{"formula": "MgZnLa2In2", "sg": "Cmcm", "xc": "HSE06", "remark": "doubtful: it includes the strain energy of another functional's geometry", "formation energy [eV per atom]": -0.43}
{"formula": "In4Al2Sb3As3", "sg": "P-4m2", "case": "under biaxial strain of -2.4% in the (001) plane", "xc": "PET-OMat-S (machine-learned potential)", "energy relative to the unstrained cell [meV/atom]": 7.641, "mean in-plane stress, positive in tension [GPa]": -1.689}
{"formula": "KInCl3", "sg": "R-3", "xc": "HSE06", "calculated band gap [eV]": 3.11}
{"formula": "Mg2Zr2Pt3", "sg": "R-3m", "xc": "PET-OMat-S (machine-learned potential)", "lowest optical phonon at the zone centre (negative if imaginary) [cm⁻¹]": 65.46}